compound	space group	case	method	remark	Cr local moment for q = +4 (PAW sphere) [μ_B]	Cr local moment for q = +3 (PAW sphere) [μ_B]	Cr local moment for q = +2 (PAW sphere) [μ_B]
anatase TiO2	I41/amd	interstitial Cr	r2SCAN meta-GGA	a lower state may be missing	1.79	2.46	3.05